Calculated properties

At the r2SCAN+rVV10 level, monoclinic RbAuInCl₆ in C2 shows a formation energy from the elements of -1.27 eV atom⁻¹.

According to r²SCAN, orthorhombic CaAgGa₂ in Cmcm has an elastic stiffness C11 of 127 GPa, an elastic stiffness C12 of 32.8 GPa, an elastic stiffness C13 of 40.4 GPa, an elastic stiffness C22 of 121 GPa, an elastic stiffness C23 of 38.1 GPa and an elastic stiffness C33 of 110 GPa.

At the r2SCAN+rVV10 level, triclinic C₁₀H₁₆Cl₄N₆Pd in P1̄ shows an E(VB) − E(VB−1) of 0.05 eV.

According to HSE06, cubic K₂CeUO₆ in Fm3̄m has a computed direct band gap of 3.81 eV, a computed band gap including spin-orbit coupling of 3.24 eV and a computed min. direct gap (incl. SOC) of 3.24 eV.

According to r2SCAN+rVV10, Ba2MgSb2 in Cmc21 has a formation energy from the elements of -1.16 eV atom⁻¹.

At the r²SCAN level, SmMn2Si2 in I4/mmm shows a resistivity–mean free path product along the worst axis of 25.2 ×10⁻¹⁶ Ω m².

According to r²SCAN, monoclinic Sc₆PTe₅ in C2/m has a 3d-projected local density of states at the Fermi level per eV per scandium atom of 0.97, a 3p-projected local density of states at the Fermi level per eV per phosphorus atom of 0.012, a 5s-projected local density of states at the Fermi level per eV per tellurium atom of 0.002 and a 5p-projected local density of states at the Fermi level per eV per tellurium atom of 0.043.

According to r2SCAN+rVV10, monoclinic C₁₂H₉F₆N₄P in P2₁ has an occupation n_2p per N atom of 3.3, an occupied N 2p band centre relative to the VBM of -3.75 eV, an occupation n_2p per F atom of 5.6 and an occupied F 2p band centre relative to the VBM of -4.10 eV.

At the r²SCAN level, monoclinic Ca₂La₃Pd₂ in C2/m shows a formation energy from the elements of -0.46 eV atom⁻¹.

At the r2SCAN+rVV10 level, K2AuInCl6 in P1 shows an Au–Cl nearest-neighbor distance of 2.28 Å, an In–Cl nearest-neighbor distance of 2.45 Å and a K–Cl nearest-neighbor distance of 3.09 Å.

At the r²SCAN level, Ca3La3Pd4 in Amm2 shows a mean Bader basin volume V_Bader of Ca of 17.4 Å^3, a mean Bader basin volume V_Bader of La of 26.0 Å^3 and a mean Bader basin volume V_Bader of Pd of 33.1 Å^3.

According to r²SCAN, orthorhombic Cu₂NiSn in Pmmn has an occupation n_3d per Cu atom of 9.8, a Cu 3d-band center vs. EF (occupied states) of -3.32 eV, an occupation n_3d per Ni atom of 9.0, a Ni 3d-band center vs. EF (occupied states) of -1.68 eV, an occupation n_5s per Sn atom of 1.5 and a Sn 5s-band center vs. EF (occupied states) of -8.44 eV.

According to r²SCAN, the 151Eu Mössbauer spectrum of KEu2MoO6 in C2/m has an average Mössbauer isomer shift (IS) referenced to EuF₃ of -5.2 mm/s.

At the r²SCAN level, InMo₆S₈ Chevrel phase shows an electronic DOS at the Fermi energy of 0.48 per eV per atom.

According to r²SCAN, tetragonal TcAlGe in I4mm has a Vzz at the Tc nucleus of -7.78 ×10²¹ V/m², an asymmetry parameter η of the Tc EFG tensor of 0.00, a Tc NQCC (absolute value) of 24.3 MHz, a highest-frequency Tc NQR line of 4.04 MHz, a Vzz at the Al nucleus of -1.70 ×10²¹ V/m² and an asymmetry parameter η of the Al EFG tensor of 0.00.

At the r²SCAN level, hexagonal TiCoGa in P6̄2m shows a σ_abs/V for a small spherical nanoparticle in water at λ = 400–700 nm of 9.3 μm²/μm³ and a σ_abs/V for a small spherical nanoparticle in water at λ = 700–1350 nm of 2.8 μm²/μm³.